First-principles data

TiIrO4 [I4_1md, tetragonal] | BLYP | volume 11.2 Å³/atom
PtS [P42/mmc], Lu substituting for Pt, 1 in 16 | optB88-vdW | calculated widest gap near the Fermi level 0.452 eV | calculated gap between filled and empty levels 0.000 eV; vs lab value: undoped PtS (P42/mmc): optical gap = 0.8 eV (300 K, direct)
RuSbAs [P21/c], (110) surface, 12.4 Å film | r²SCAN | surface energy 1.50 J/m2
ordered Zr2.5Ti0.5Si2 [P4/m, tetragonal] | PET-OMAD-S (machine-learned potential) | shear modulus (Hill average) 70.87 GPa | Young's modulus (Hill average) 178.0 GPa | highest zone-centre vibration of the computed cell 403.0 cm⁻¹ | energy of mixing from Ti3Si2 and Zr3Si2 in the P4/mbm structure -0.061 meV/atom | Poisson's ratio (Hill average) 0.256 | longitudinal speed of sound in a polycrystal 6.118 km/s
Ca2Pt2Sn [C2/m], Ge substituting for Sn, 1 in 6 | r²SCAN | substitution energy 0.05 eV
Sc3In3AlN7 [R3m, rhombohedral], neutral v_N center (site 3 of 7), 42-atom host supercell, chemical potentials taken from the elemental phases | r2SCAN+SOC | defect formation energy 4.65 eV
HfRhAs [Pnma] | r2SCAN+SOC (remark: doubtful: it includes the strain energy of another functional's geometry) | energy of formation -1.06 eV/atom
Al2InGaTeSeS2 [Pm] | GGA-PBEsol | bulk modulus 28 GPa
Na2SnF6 [P4_2/mnm, tetragonal], neutral F_i center, 36-atom supercell | r²SCAN | largest shift of a host atom 0.529 Å
CdGa2SnAs4 [I-42m, tetragonal], Pb_Sn center, 1 of 5 replaced | r2SCANh | calculated widest gap near the Fermi level 0.623 eV | calculated gap between filled and empty levels 0.623 eV
YInSe3 [P3m1, trigonal] | LDA | mean electron mass 0.15 m_e
ordered In0.5Al0.5Se [R3m, rhombohedral] | r²SCAN | volume 23.4 Å³/atom
KLiZnO2(100) slab [C2/m, monoclinic], film 9.3 angstroms in thickness | PBEsol+U | ionization energy 3.20 eV
La6As2P3S [P-1, triclinic], C_P center (site 2 of 2), 1 of 9 replaced | HSE | density of states within about 0.4 eV of the Fermi level 0.149 states/eV per atom
Sc3Ru2Al(101) slab [P4/mmm, tetragonal], film 12.3 angstroms in thickness | r²SCAN | work function 3.73 eV
BaAu2Ga2 [P4/nmm, tetragonal], neutral v_Ba center, 40-atom supercell | r²SCAN | mean outward shift of the defect site's first shell of neighbours -0.068 Å | largest shift of a host atom 0.197 Å